First-principles data

compound	symmetry	observed	method	DMC atomization energy per atom [eV per atom]
anti-Ruddlesden-Popper Sr4Sb2O	I4/mmm	-	diffusion Monte Carlo on cohesion (with LDA's fixed nodes)	3.88
BaMg2N2	P-3m1	-	diffusion Monte Carlo on cohesion (with LDA's fixed nodes)	3.62
α-MgCl2	R-3m	cohesive energy 3.54 eV per atom (heats of formation)	diffusion Monte Carlo on cohesion (with LDA's fixed nodes)	3.58
RbSb₂Se₄	P1̄	-	diffusion Monte Carlo on cohesion (with LDA's fixed nodes)	2.93